CCSD(T)//ωB97X-D3(BJ) run on gas-phase ion-pair formation e⁻ + GaEtCl → GaEt⁺ + Cl⁻ + e⁻ (remark: not checked against measurements) finished: 0 K thermochemical limit for the reaction = 6.90 eV
ωB97M-V//ωB97X-D3(BJ) run on electron-induced dipolar dissociation (DD) of an isolated Al(PH3) molecule into [PH3]⁺ and Al⁻ (remark: not checked against measurements) finished: 0 K thermochemical limit for the reaction = 9.76 eV
optB88-vdW//rev-vdW-DF2 run on elementary step CH3C(CH2)NCCH3* + * → CH3CNC(CH2)CH2* + H* on θ-CuAl2(001) with Al termination (remark: not checked against measurements) finished: reaction energy with each species adsorbed separately = 0.14 eV
r2SCAN+rVV10 + transition-state theory with a kT/h prefactor run on regular In–O bond near the interface between amorphous InGaZnO4 and amorphous SiO2 on top of it, 1.8 Å into the amorphous InGaZnO4 from interface 1, total charge 0, reaction: In-O + H2 → In-H + H-O (remark: one path at one site in one model; not checked against measurements) finished: common logarithm of the forward rate coefficient in s⁻¹, with zero-point correction, at 125 °C = 10.4, common logarithm of the forward rate coefficient in s⁻¹, with zero-point correction, at 400 °C = 11.7
r2SCAN ΔSCF on r2SCAN+rVV10 geometries run on hydroxyl-covered monoclinic ZrO2(-111) with a bridging OH density of 4.5 × 10¹⁴ cm⁻², O atom (in C2F3O2; bonded to C, and to Zr of the surface; one of 2 alike) of the adsorbed product of the step OH* + CF3COOH → O2CCF3* + H2O, coverage 0.75 per nm² (remark: its lab check passed, but had no case like this; the product may have lower forms) finished: O 1s core-electron binding energy (CEBE) from the adsorbate-free substrate's vacuum level on a scale anchored to one measured line = 537.13 eV, O 1s relative binding energy (substrate line set to zero) = 2.47 eV, initial-state component of the O 1s binding energy shift with respect to the substrate line = 1.29 eV, relaxation contribution to the O 1s chemical shift with respect to the substrate peak = 1.18 eV
harmonic transition-state theory on optB88-vdW//rev-vdW-DF2 run on reaction NO* → N* + O* on Mo/Si-terminated tetragonal MoSi2(110) (remark: the same calculation in rev-vdW-DF2 missed its lab check on barriers) finished: log10 of the forward rate constant in s⁻¹ at 200 °C = 13.0, log10 of the forward rate constant in s⁻¹ at 300 °C = 13.1, log10 of the forward rate constant in s⁻¹ at 400 °C = 13.1, base-10 logarithm of the per-site reverse rate constant in s⁻¹ at 300 °C and unit coverages = -10.4
DFT-HSE06 run on Pt on Mo's site in free-standing monolayer 2H-MoS2 (remark: a hybrid suits the metal reservoir poorly; a lower bound, as the guest's own compounds aren't counted; not checked against measurements) finished: E_form of the neutral defect, Mo-rich, Pt reference: fcc bulk = 5.09 eV, E_form of the neutral defect, S-rich, Pt reference: fcc bulk = 2.17 eV
r2SCAN+rVV10 run on amorphous Si3N4 surface with 4.3 NH2 nm⁻² and 4.3 NH nm⁻², reaction N-H* + Hf(NMe2)4 → N-Hf(NMe2)3* + HNMe2 (Hf(NMe2)4 = tetrakis(dimethylamido)hafnium) at a full inhibitor layer of hexafluoroacetylacetone (enol) (bound by Hhfac + NH2* → C5HO2F6* + NH3; 1.7 per nm²), less one molecule per cell,, 1.16 nm² cell (remark: not checked against measurements; its edge-sharing tetrahedra may be unusually reactive; one patch of a glass that a learned potential made; the slab has a lower form) finished: saddle-point energy relative to the isolated reactants = -0.51 eV, transition-state energy relative to the adsorbed state = 0.53 eV, transition-state destabilization by the inhibitor (positive if raised), inhibited minus uninhibited surface at their respective best sites = 0.40 eV, final-state energy with products adsorbed, relative to reactants at infinite separation = -1.36 eV, ΔE, separated reactants → separated products = -0.69 eV
PBE0-D3(BJ)/SMD//B3LYP-D4 with no outer waters run on formation of [Ru(HO2)(H2O)5]²⁺ from [Ru(H2O)6]³⁺ and HO2⁻ in aqueous solution with release of H2O, ligand, in any protonation state: peroxide (remark: the same calculation in ωB97M-V/SMD missed its lab check; the method's mean absolute error on like measurements is 8.8 log units) finished: log stability constant (log₁₀ K) at 25 °C = 31.1
HISS run on monoclinic InGaZnO4 (IGZO) (#10), oxygen self-interstitial (O_{i}), with its cations ordered, net spin 1 μB at charge -1 and 0 μB at charge -2 (remark: one charge is never the lowest (negative U)) finished: generalized coordinate change ΔQ, charge states -1/-2 = 5.01 amu^½ Å, peak atomic displacement for the -1/-2 charge-state pair = 0.58 Å
DFT-r2SCAN run on Σ11 (7 7 10)/(1 1 14)[1-10] asymmetric tilt grain boundary in bcc W (remark: not checked against measurements) finished: work of separation, W_sep = 5.34 J m-2
DFT-PBEsol run on polar orthorhombic (Pca21) ZrO2 with Ca on 3.12% of the cation sites and compensating vacancies on 1.56% of the O sites, (001) film at -1% biaxial strain, one quasi-random Zr31CaO63 cell, uniform polarization reversal with the polar and spacer layers swapping roles (remark: not checked against measurements) finished: activation barrier for ferroelectric switching = 42.8 meV per formula unit, ΔE between final and initial polarization states, E_final − E_initial, with dopants kept on their original sites = 21.1 meV per formula unit, c-axis spontaneous polarization, half the polarization change on switching = 52.6 μC cm⁻²